Calculated properties

## Ba3Ag2Bi4 (space group C2/m, No. 12)
r2SCAN+rVV10 results
ρλ product along the least favorable axis: 624 ×10⁻¹⁶ Ω m²

## Sr3CrV2O9 (space group P-3m1, No. 164)
r2SCAN+U results
ρλ product along the least favorable axis: 50.6 ×10⁻¹⁶ Ω m²
spin polarisation of the current: -100 %

## ScMg2Pd2 (space group C2/m, No. 12)
r²SCAN results
ρλ product along the least favorable axis: 23.0 ×10⁻¹⁶ Ω m²

## ScZrCoGe2 (space group C2/m, No. 12)
r²SCAN results
ρλ product along the least favorable axis: 43.4 ×10⁻¹⁶ Ω m²

## Mg2Zn3Ga4 (space group Fmmm, No. 69)
r²SCAN results
ρλ product along the least favorable axis: 11.8 ×10⁻¹⁶ Ω m²

## BaMo3As3 (space group P63/m, No. 176)
r²SCAN results
ρλ product along the least favorable axis: 58.4 ×10⁻¹⁶ Ω m²

## La8Ni2Ru (space group C2/m)
r²SCAN results
ρλ product along the least favorable axis: 39.1 ×10⁻¹⁶ Ω m²
spin polarisation of the current: -4 %

## SrMg2In6 (space group Immm, No. 71)
r²SCAN results
ρλ product along the least favorable axis: 36.6 ×10⁻¹⁶ Ω m²

## Ru4InSn6 (space group I-42m)
r²SCAN results
ρλ product along the least favorable axis: 71.1 ×10⁻¹⁶ Ω m²

## TmNiGa4 (space group Cmcm, No. 63)
r²SCAN results
ρλ product along the least favorable axis: 25.7 ×10⁻¹⁶ Ω m²

## Mn2NiPt9 (space group P4/mmm)
r²SCAN results
ρλ product along the least favorable axis: 11.6 ×10⁻¹⁶ Ω m²
spin polarisation of the current: 34 %

## CaCo2Si (space group R-3m, No. 166)
r²SCAN results
ρλ product along the least favorable axis: 269 ×10⁻¹⁶ Ω m²
spin polarisation of the current: 44 %

## Zr2Cu7 (space group C2/m, No. 12)
r²SCAN results
ρλ product along the least favorable axis: 16.3 ×10⁻¹⁶ Ω m²

## Ca2AuGe3 (space group Fddd, No. 70)
r²SCAN results
ρλ product along the least favorable axis: 93.6 ×10⁻¹⁶ Ω m²

## Y2HfAs3 (space group P-3m1, No. 164)
r²SCAN results
ρλ product along the least favorable axis: 44.7 ×10⁻¹⁶ Ω m²

## Ca3Au2In4 (space group C2/m, No. 12)
r²SCAN results
ρλ product along the least favorable axis: 36.9 ×10⁻¹⁶ Ω m²